{"compound": "Zr adatom on Mo(211)", "method": "transition-state theory on PBEsol with r²SCAN+rVV10's prefactor", "remark": "the same calculation in r2SCAN+rVV10 missed its lab check on barriers", "Γ_hop per path in the second easiest direction at 25 °C [s⁻¹]": 6e-30, "Γ_hop per path in the second easiest direction at 100 °C [s⁻¹]": 1.6e-21, "Γ_hop per path in the second easiest direction at 250 °C [s⁻¹]": 6.5e-12, "Γ_hop per path in the second easiest direction at 400 °C [s⁻¹]": 1.4e-06}
{"compound": "single Ge atom adsorbed on clean GaN(10-10)", "method": "transition-state theory on HSE06//r²SCAN+rVV10 with r²SCAN+rVV10's prefactor", "remark": "the same calculation in r2SCAN+rVV10 missed its lab check on barriers; the adatom is metastable, as it's lower once it enters or rearranges the surface; assumes that the spin changes freely along the path; the prefactor is assumed, and may be tenfold off", "Γ_hop per path in the second easiest direction at 25 °C [s⁻¹]": 1.5e-18, "Γ_hop per path in the second easiest direction at 100 °C [s⁻¹]": 2e-12, "Γ_hop per path in the second easiest direction at 250 °C [s⁻¹]": 1.9e-05, "Γ_hop per path in the second easiest direction at 400 °C [s⁻¹]": 0.14}
{"compound": "Bi adatom on Cu(110)", "method": "transition-state theory on RPBE with r²SCAN+rVV10's prefactor", "remark": "the same calculation in r2SCAN+rVV10 missed its lab check on barriers", "Γ_hop per path in the second easiest direction at 25 °C [s⁻¹]": 2.7e-08, "Γ_hop per path in the second easiest direction at 100 °C [s⁻¹]": 0.00025, "Γ_hop per path in the second easiest direction at 250 °C [s⁻¹]": 8.5, "Γ_hop per path in the second easiest direction at 400 °C [s⁻¹]": 2700}
{"compound": "isolated Mg adatom on the clean (010) surface of NiSi (space group Pnma, shortest axis b)", "method": "transition-state theory on rev-vdW-DF2 with r²SCAN+rVV10's prefactor", "remark": "the same calculation in r2SCAN+rVV10 missed its lab check on barriers; probably depends on the cell's size; the thin slab distorts; the surface is metastable, as it has a lower form", "Γ_hop per path in the second easiest direction at 25 °C [s⁻¹]": 0.0086, "Γ_hop per path in the second easiest direction at 100 °C [s⁻¹]": 8.4, "Γ_hop per path in the second easiest direction at 250 °C [s⁻¹]": 21000, "Γ_hop per path in the second easiest direction at 400 °C [s⁻¹]": 1.7e+06}
{"compound": "a single Bi adatom on W(100)", "method": "transition-state theory on RPBE with r²SCAN+rVV10's prefactor", "remark": "the same calculation in r2SCAN+rVV10 missed its lab check on barriers", "Γ_hop per path in the second easiest direction at 25 °C [s⁻¹]": 4e-05, "Γ_hop per path in the second easiest direction at 100 °C [s⁻¹]": 0.095, "Γ_hop per path in the second easiest direction at 250 °C [s⁻¹]": 670, "Γ_hop per path in the second easiest direction at 400 °C [s⁻¹]": 91000}